DFT results

r²SCAN-D4//ωB97X-D3(BJ) run on gas-phase dissociative electron attachment e⁻ + nOctSH → CH3CH2CH2CH2CH2CH2CH2CH2S⁻ + H, parent molecule: 1-octanethiol (remark: not checked against measurements) finished: thermochemical threshold Eth(0 K) = 1.66 eV
r²SCAN+rVV10 run on amorphous TiO2 with 4.1 OH per nm², carrying the product of O-H* + MoF6 → O-MoF5* + HF (with that O pulled off the surface in the product's settled form), reaction MoOF5* + H2 → MoHF5(OH)*, 1.46 nm² supercell (remark: one patch of a glass that a learned potential made; the precursor's own reaction is doubtful; the reference surface relaxed to a lower form) finished: Bader net atomic charge of the reacting O at the saddle point = -0.81 e, Bader net atomic charge of the reacting Mo at the saddle point = 2.96 e
LC-ωPBE-D3(BJ)/SMD//B3LYP-D4 run on H3PO4-mediated Si–O bond hydrolysis in Si(OH)3–OSi(OH)3 (SiO2 cluster model) in water, associative alternative to the lowest reaction path identified, at 1 M etchant with 3 more explicit waters (remark: this method missed its lab check) finished: largest free energy barrier at 25 °C measured from the reactants or any preceding minimum = 88.3 kJ mol⁻¹
r2SCAN run on amorphous multicomponent oxide with In, Ga and Zn cations in a mole ratio of 1:3:6, Ga atom (bonded to 5 O at 1.83 to 2.05 Å), quenched sample no. 4, free of defects (remark: such values missed their lab check; a learned potential made the glass; the sign means little, as η is near 1) finished: ⁷¹Ga NMR quadrupolar coupling parameter C_Q = 16.4 MHz, asymmetry parameter η of the electric field gradient tensor = 0.99
r2SCAN run on an O vacancy in a stack of amorphous SiO2 between Ru(0001) electrodes with 1.1 more O per nm², 2.0 Å from the electrode's outer plane at interface 1, at a site bonded to 1 Ru + 1 Si, 10.5×10¹³ per cm² (remark: one site in one model; not checked against measurements) finished: ΔEf at the gate-electrode Fermi level, O2 molecules as reference = 3.68 eV, reaction energy for O scavenging from this site by the electrode, interstitial incorporation in its interior (negative = exothermic) = 4.63 eV, energy cost of taking O from this site to the nearer interface (negative = energy gain) = 0.47 eV
LAK on r²SCAN geometries run on amorphous In-Zn oxide (In:Zn = 1:5), Zn atom (bonded to 4 O; 3.88 Å from the defect) at an O vacancy (charge 0; the missing O was bonded to 1 In and 3 Zn; nearest metals Zn at 1.7 Å, Zn at 1.8 Å, Zn at 2.1 Å, In at 2.2 Å and Zn at 2.9 Å) (remark: such values missed their lab check; a learned potential made the glass; it may ionize in a larger cell) finished: C_Q(⁶⁷Zn) = 26.4 MHz
r2SCAN run on Ca-Hf co-doped wurtzite Al0.75Sc0.25N with 8.33% Ca and 8.33% Hf on the cation sites, zero external stress, random alloy modelled by one Al28Sc12Hf4Ca4N48 SQS (remark: the same calculation in r2SCAN+rVV10 missed its lab check) finished: thickness-mode electromechanical coupling coefficient kt² = 20.8 %
HISS + one-dimensional multiphonon theory with HSE06 coupling run on β-Si3N4, Re dopant on a Si site, total magnetic moment 0 μB for q = -1 and 1 μB for q = -2, metastable configuration at q = -2 (remark: one charge is never the lowest (negative U); the carrier changes its orbital on the way; from an extrapolated curve; such values missed their lab check badly, and real capture can be far faster) finished: σn (direct multiphonon, 300 K, q = -1) = 1.4e-17 cm²
HSE06 run on diffusion of the Al interstitial or interstitialcy along the Σ5 (210)[001] symmetric tilt grain boundary in diamond-cubic Si, q = +1 (remark: not checked against measurements; no finite-size charge correction; not relaxed in its magnetic state) finished: migration barrier along the easiest direction, referenced to bulk = -0.60 eV
RPBE run on ZrSi2 [Cmcm], Pt on Si's site, the 4c Si site whose nearest neighbor is Si at 2.39 Å (remark: not checked against measurements) finished: relative formation energy of Pt (most stable site = 0) under extreme Zr-rich conditions, at which a native defect forms at no energy cost = 0.48 eV, relative formation energy of Pt (most stable site = 0) under extreme Si-rich conditions, at which a native defect forms at no energy cost = 1.10 eV, formation energy relative to the most stable Pt site, at the midpoint of the chemical potential range = 0.48 eV
HISS run on hydrogen interstitial (H_i) in the vicinity of the Al2O3–4H-SiC(0001) interface, 3.7 Å into the amorphous Al2O3 from interface 1, the Si face, (0001), of 4H-SiC against Al2O3, bonded to 1 O at charge +1, bonded to 2 Al at charge -1 (remark: one site in one model; a metastable level in HSE06; its depth differs with its charge; the same calculation in HSE06 missed its lab check) finished: defect level (0/-1) above EV of 4H-SiC = 0.75 eV
LAK on r²SCAN geometries run on amorphous indium zinc oxide with an atomic In:Zn ratio of 1:2, Zn atom (bonded to 4 O; 3.68 Å from the defect) at interstitial H (charge -1; as a hydroxyl; nearest metals Zn at 2.5 Å, Zn at 2.5 Å, In at 2.5 Å, Zn at 2.6 Å and Zn at 2.8 Å) (remark: such values missed their lab check; a learned potential made the glass; metals trap two of the electrons, and in HSE06 such forms are almost never as stable as charge +1) finished: C_Q(⁶⁷Zn) = -22.8 MHz